First-principles data

When an isolated Hf adatom at the B-type step (triangular microfacet) on Rh(111) is calculated with r2SCAN+rVV10 (remark: the slab's magnetism may be an artefact), the total-energy difference, adatom at the base of the step minus adatom on the terrace is -0.906 eV.
We ran r2SCAN+rVV10 on the etch step (*N)2(*NH)Si(OCH3) + HF(g) + H2O(g) → (*N)2(*NH)SiF + CH3OH(g) + H2O(g) (HF replacing OCH3, with H2O as the proton's relay) on β-Si3N4(0001) with 6.0 NH2 and 6.0 NH per nm² (1.50 nm² cell) (remark: not checked against measurements; a proton is already shared or passed in the adsorbed state) and found that its E(slab with both reactants co-adsorbed) − E(slab) − ΣE(isolated molecules) is -1.46 eV.
We ran HSE06 on Al on the Hf site adjacent to Lu on the Hf site in monoclinic hafnium oxide (charge -1, spin 1/2, about C1 symmetry, nucleus: O with 3 Hf at 2.04 to 2.13 Å, 4.92 Å from the atom with the most spin) (remark: this charge is never the stable one) and found that its smallest-magnitude principal value of the ¹⁷O hyperfine tensor is -0.42 MHz, its ¹⁷O principal hyperfine coupling constant (middle by magnitude) is -0.52 MHz, its ¹⁷O principal hyperfine coupling constant (largest in magnitude) is -7.20 MHz and its core contribution to the ¹⁷O Fermi contact term is 1.71 MHz.
When intact adsorbed SiMe3F on clean Mo(110) (surface concentration Γ = 0.89 nm⁻²) is calculated with r2SCAN on r2SCAN+rVV10 geometries (remark: at best metastable, as a reacted form is lower), the surface work function in the presence of the adsorbate is 3.64 eV.
When a substitutional Te dopant adjacent to a substitutional Zn dopant in Si (silicon) (q = 0) is calculated with r2SCAN (remark: such values missed their lab check; one k-point can split like atoms by about 0.3 eV; the frozen core may make Si's shifts 10 to 20% too large), the initial-state Si 2p core-level binding-energy shift relative to the perfect crystal, averaged over 3 atoms 2.9 Å from the defect center is -0.70 eV, the initial-state Si 2p core-level binding-energy shift relative to the perfect crystal, averaged over 3 atoms 3.3 Å from the defect center is 0.70 eV, the initial-state Si 2p core-level binding-energy shift relative to the perfect crystal, averaged over 5 atoms 4.0 Å from the defect center is -0.12 eV and the initial-state Si 2p core-level binding-energy shift relative to the perfect crystal, averaged over 3 atoms 4.7 Å from the defect center is -0.19 eV.
When combined attack by H₃PO₄(aq) and H₃O⁺(aq) on the SiON model cluster Si(NH₂)(OH)₂-OSiH₃ with rupture of the Si–O bond (extra explicit H2O: 3, etchant: 1 mol/L, preassociated, mechanism: associative) is calculated with PBE0-D3(BJ)/SMD//B3LYP-D4 (remark: this method missed its lab check; B3LYP-D4 and ωB97M-V disagree, so the saddle may be misplaced), the Gibbs free energy barrier at 25 °C (largest rise from the reactants or any preceding minimum) is 58.9 kJ mol⁻¹ and the log10(k_Eyring/s⁻¹) per bond at 25 °C with 1 mol/L pre-associated etchant is 2.5.
When cleavage through a sheet of Cr on Ta sites in the (10-10) plane of TaN (space group P-6m2) (WC-type structure, 2.95 Cr per nm² or 1 per 4 primitive cells of the plane, neutral cell, cut between atomic planes 1.70 Å apart, with N outermost on one side and Ta on the other, with Cr on the relaxed surface after cleaving) is calculated with r2SCAN (remark: r2SCAN probably overstates the clean faces' magnetism; the clean faces are a reconstruction, which may need heat to form), the work function Φ (of the face with Cr, on the side cut with Ta outermost) is 3.94 eV.
When the etch step (*O)3Si(OH) + HF(g) + H2O(g) → (*O)3SiF + H2O(g) + H2O(g) (HF replacing OH, with H2O as the proton's relay) on hydroxylated α-quartz SiO₂(101̄0) with 7.6 vicinal silanols nm⁻² (1.31 nm² slab model) is calculated with RPBE//r2SCAN+rVV10 (remark: not checked against measurements), the E(slab with both reactants co-adsorbed) − E(slab) − ΣE(isolated molecules) is -0.59 eV, the reaction energy from separated reactants to separated products is -0.05 eV, the energy of the adsorbed products relative to the separated reactants is -0.60 eV and the energy to remove the two co-adsorbed product molecules to the gas phase is 0.56 eV.
When a single Au adatom on monolayer MoS2 under 1.5% of biaxial tension is calculated with rev-vdW-DF2 (remark: the same calculation in r2SCAN+rVV10 missed its lab check on barriers), the Ea for hopping along the fast-diffusion direction is 0.045 eV.
When a Ga atom (bonded to 4 O; 3.30 Å from the defect) at interstitial H (charge +1; as a hydroxyl; nearest metals Zn at 2.5 Å, Zn at 2.6 Å, In at 2.8 Å, In at 2.8 Å and In at 3.2 Å) in amorphous InGaZnO_x (In/Ga/Zn molar ratio 2/1/2) is calculated with r2SCAN (remark: not checked against measurements; a learned potential made the glass; includes a lasting rearrangement of the glass; without the cell's charged background, about 0.2 eV higher per unit of positive charge; with the core hole its sign may differ), the initial-state Ga 1s core-level binding energy shift relative to the Ga average in the defect-free film is 0.05 eV and the initial-state contribution to the Ga 1s binding energy shift, referenced to the same atom with no defect present is -0.08 eV.
When an O atom (neighbours Ga at 1.84 Å (which has 4 O), Ga at 1.87 Å (4 O), In at 2.15 Å (5 O)) in amorphous InGaZnO_x (In/Ga/Zn molar ratio 1/3/2) (undefected host, quenched structure no. 6, broadening width 1 eV, energies corrected to reproduce the experimental peak in ZnO) is calculated with LAK with a full core hole on r2SCAN geometries (remark: such values missed their lab check; a learned potential made the glass), the photon energy at which the O K-edge absorption cross section first reaches 0.25 Mb is 532.76 eV, the E_centroid (O K-edge XAS, 528–548 eV) is 538.57 eV, the O K-edge XANES peak energy (peak 1 of 2) is 534.3 eV and the position of the 2nd of 2 oxygen K-edge absorption peaks is 536.7 eV.
When SiH₂Cl₂ on Si-precovered (13.7 nm⁻²), Si-terminated NbSi₂(101̄2) (lateral cell area: 1.53 nm²) is calculated with RPBE//rev-vdW-DF2 (remark: the same calculation in rev-vdW-DF2 missed its lab check on clean surfaces; the layer has a lower arrangement that the search missed), the adsorption energy E_ads (negative = bound) is 0.22 eV.
When a C atom (bonded to 3 H and N; one of 6 alike) of intact adsorbed ZrCp(NMe2)3 on bare monoclinic-phase ZrO₂ (1̄11) substrate (surface concentration Γ = 0.75 nm⁻²) is calculated with PBEsol ΔSCF on r2SCAN+rVV10 geometries (remark: not checked against measurements), the C 1s core-level shift relative to C bonded to 3 H and N in gas-phase ZrCp(NMe2)3 is -0.25 eV.
We ran B3LYP-D4/C-PCM with no outer waters on the [Sn(SO₄)₂]²⁻ dianion in the aqueous phase (distorted pyramidal, with the ion at the apex, singlet, ligand bound by 4 sulfuryl O; ligand, in any protonation state: sulfate) and found that its ZPE is 85.9 kJ mol⁻¹ and its coordination number of Sn is 4.
We ran r2SCAN+rVV10//rev-vdW-DF2 on CH₃CC(ads) → CH₂CC(ads) + H(ads) on CoSi₂(110) with mixed Co/Si termination (remark: the same calculation in rev-vdW-DF2 missed its lab check) and found that its transition-state energy relative to the adsorbed reactant is 1.26 eV.
We ran ωB97M-V//r2SCAN+rVV10 on SiMe3Cl adsorbed on bare diamond(100), with symmetric dimers (2×1) (molecularly adsorbed at 0.99 per nm²) (remark: the same calculation in r2SCAN+rVV10 missed its lab check; at best metastable, as a reacted form is lower in r2SCAN+rVV10) and found that its adsorption energy (negative if bound) is -0.56 eV.
We ran LC-ωPBE-D3(BJ)/SMD//B3LYP-D4 on the aqueous cleavage of the Si-N bond of Si(CH3)2(NH2)-NHSiH3 (a cluster model of SiCN) by HF with H3PO4 (3 further explicit waters, etchant at 1 mol/L, its parts already together, associative path) (remark: this method missed its lab check; ωB97M-V's Si-N barriers are far below those from measured etch rates) and found that its Gibbs free energy barrier at 25 °C (largest rise from the reactants or any preceding minimum) is 33.6 kJ mol⁻¹ and its log10(k_Eyring/s⁻¹) per bond at 25 °C with 1 mol/L pre-associated etchant is 6.9.
When F on the O site adjacent to an O monovacancy in zircon (ZrSiO₄) (charge -1, atom: F with 2 Zr at 2.09 to 2.28 Å, 1 O at 2.42 Å and 1 Si at 2.42 Å, part of the defect) is calculated with PBEsol ΔSCF on r2SCAN geometries (remark: such values missed their lab check, which had only other elements), the ΔEB(F 1s) relative to F_O (q = +1) is -3.34 eV.
When Si grain-boundary diffusion in the (112̄4)[11̄00] symmetric tilt GB of HCP Ru is calculated with RPBE (remark: the same calculation in r2SCAN missed its lab check), the Si_Ru–V_Ru pair migration barrier along [11̄00] is 1.98 eV, the Si_Ru–V_Ru pair migration barrier along [224̄3̄] is 1.35 eV, the migration energy of the Si interstitial or interstitialcy along [11̄00] is 2.45 eV and the migration energy of the Si interstitial or interstitialcy along [224̄3̄] is 2.03 eV.
We ran r2SCAN+rVV10 on rescaled r2SCAN geometries on the O interstitial in VSi₂ (vanadium disilicide) (space group P6₂22) (another low-energy site, O with 2 Si and 1 V neighbors, 1.39 Å from the nearest ideal Si lattice position) (remark: not checked against measurements) and found that its E − E_ref (no ZPE, ref. = most stable site in r2SCAN, with O adjacent to 2 Si + 2 V) is 0.05 eV.
We ran HSE06 on N on Te's site in ZnTe (space group F-43m) (charge -1) and found that its isotropic on-site force constant of N is 13.0 eV/Å².
We ran r2SCAN on an O atom (bonded to 2 In and 1 Ga; to 1 In and 2 Ga without the defect; 1.51 Å from the defect) at an O vacancy (charge +2; the missing O was bonded to 1 In and 2 Ga; nearest metals Ga at 2.1 Å, In at 2.1 Å, Ga at 2.6 Å, Ga at 3.0 Å and In at 3.5 Å) in amorphous InGaZnO_x (In/Ga/Zn molar ratio 1/4/1) (remark: such values missed their lab check; a learned potential made the glass) and found that its ¹⁷O quadrupole coupling C_Q (eQV_zz/h) is 4.92 MHz and its η (EFG) is 0.12.
When a C-on-Si antisite adjacent to a C-on-Si antisite in 4H-silicon carbide (space group P6₃mc) (4H polytype, charge +2, on the Si site with 4 C at 1.88 to 1.89 Å, atom: C with 4 C at 1.49 to 1.85 Å, part of the defect) is calculated with PBEsol ΔSCF on r2SCAN geometries (remark: such values missed their lab check), the C 1s binding energy minus its site-averaged value in the defect-free lattice is 4.13 eV.
We ran ωB97M-V//r2SCAN+rVV10 on the reaction Mn(PF3)2* + 2 Cl* → Mn vacancy + MnCl2(PF3)2(g) at a top Mn atom (originally bonded to 5 Cl) on MnCl2(10-14) (1.58 nm² cell) (remark: not checked against measurements; a state may be metastable) and found that its desorption energy (E_des) of the etch product is 2.47 eV.
When the reaction Si-O + CH3OH → Si-OCH3 + H-O of one molecule with one Si-O bond in amorphous La2Si2O7 (at one 1.64 Å bond picked as typical, with the attacked Si bonded to 4 O, and the leaving O to 1 Si and 2 La at angles of 95° and 118° to the bond) is calculated with rev-vdW-DF2 on r2SCAN+rVV10 geometries (remark: the same calculation in r2SCAN+rVV10 missed its lab check on reaction energies; a learned potential made the glass; other bonds change too; the search is unsure in glasses with a metal; the molecule splits at another bond first), the net reaction energy E_rxn (reference: molecule in vacuum and empty glass matrix, negative values favorable) is 1.92 eV.
We ran optB86b-vdW on r2SCAN geometries on Bi diffusion via vacancies in MoN (molybdenum mononitride) (space group Pnma) (Mo-site substitution plus Mo vacancy, b < c < a cell convention, element-rich limits at the elemental phases or spontaneous vacancy onset, ignoring other compounds) (remark: the same calculation in r2SCAN missed its lab check; the perfect host can distort, which makes this less sure; a structure wasn't relaxed in its final electronic state; diffusion in real samples may be far faster) and found that its activation energy for diffusion including vacancy formation in the molybdenum-rich limit is 3.08 eV and its activation energy for diffusion including vacancy formation in the nitrogen-rich limit is 2.01 eV.
We ran G0W0@ωB97X-D3(BJ)//ωB97X-D3(BJ) on gaseous C2F5CH=CH2 (name: 3,3,4,4,4-pentafluoro-1-butene) and found that its electron binding energy of occupied level 1, numbered downward from the highest with degenerate levels taken together is 11.4 eV, its electron binding energy of occupied level 2, numbered downward from the highest with degenerate levels taken together is 13.2 eV, its electron binding energy of occupied level 3, numbered downward from the highest with degenerate levels taken together is 14.6 eV, its electron binding energy of occupied level 4, numbered downward from the highest with degenerate levels taken together is 15.5 eV, its electron binding energy of occupied level 5, numbered downward from the highest with degenerate levels taken together is 15.6 eV and its electron binding energy of occupied level 6, numbered downward from the highest with degenerate levels taken together is 15.8 eV.
We ran optB86b-vdW on r2SCAN geometries on Pt on the Hf site in HfC (hafnium carbide) (space group Fm3̄m) (chemical-potential range limited by precipitation of the pure elements or by vacancies forming spontaneously, without other compounds as competing phases) (remark: not checked against measurements) and found that its solution energy of Pt under Hf-rich conditions, relative to bulk Pt is 4.41 eV and its solution energy of Pt under C-rich conditions, relative to bulk Pt is 2.99 eV.
We ran optB88-vdW//rev-vdW-DF2 on Al(CH3)3 adsorbed on Al/Rh-terminated RhAl(110) precovered with 15.8 Rh per nm² (1.01 nm² cell) (remark: the same calculation in rev-vdW-DF2 missed its lab check on clean surfaces; a bond is so stretched that an adsorbate may be little more than its pieces; an adsorbed state may be short-lived; it may split as it lands) and found that its adsorption energy E_ads (negative = bound) is -2.49 eV and its adsorption energy difference from the bare surface (positive if weaker) is -1.07 eV.
We ran r2SCAN ΔSCF on r2SCAN+rVV10 geometries on an N atom (in C4H12GaN2; bonded to 2 C and Ga, and to Zn of the surface) of the adsorbed product of the step O-H* + Ga(NMe2)3 → O-Ga(NMe2)2* + HNMe2 on hydroxyl-covered wurtzite-type ZnO(0001) bearing 5.6 bridge-bonded OH groups per square nanometer (surface concentration Γ = 0.92 nm⁻²) (remark: not checked against measurements; the slab has an unscreened polarization field; the product may have lower forms) and found that its core-level N 1s binding-energy shift (relative to N bonded to 2 C and Ga in gaseous Ga(NMe2)3) is -1.88 eV, its initial-state part of the N 1s shift (relative to N bonded to 2 C and Ga in gaseous Ga(NMe2)3) is -0.65 eV and its final-state (screening) part of the N 1s shift (relative to N bonded to 2 C and Ga in gaseous Ga(NMe2)3) is -1.23 eV.
When an isolated [21̄1̄0] nanowire with a diameter of 0.58 nm, made of intermetallic Pt₂Al₃ (space group P3̄m1) (modeled as a periodic Al₄Pt₃ cell of 7 atoms) is calculated with PBEsol on rescaled r2SCAN geometries (remark: functionals differ widely on its moments), the N(EF) is 0.829 states/(eV atom).
When the aqueous-phase oxidation of SiH(OH)₂-GeH₃ (a model cluster for SiGe) with H₂SO₅ at the Si-Ge bond (3 additional explicit water molecules, 1 M preassociated etchant, stepwise oxidation) is calculated with LC-ωPBE-D3(BJ)/SMD//B3LYP-D4 (remark: this method missed its lab check), the Gibbs energy change ΔG for forming the prereaction complex from the separated reactants at 25 °C is 12.9 kJ mol⁻¹, the first transition-state Gibbs energy referenced to infinitely separated reactants (silicon–oxygen bond formation and 2 hydrogen transfers, 25 °C) is 49.9 kJ mol⁻¹, the relative free energy ΔG of the adduct IM1 at 25 °C (separated reactants taken as zero) is 46.4 kJ mol⁻¹, the free energy of intermediate 2 (an adduct) with respect to the isolated reactants at 25 °C is 40.0 kJ mol⁻¹, the G_rel(TS3) referenced to separated reactants, Ge-O bond making, Si-Ge and O-O bond breaking plus H transfer, 25 °C is 94.7 kJ mol⁻¹ and the G_rel of the product complex (25 °C, reference: infinitely separated reactants) is -472.0 kJ mol⁻¹.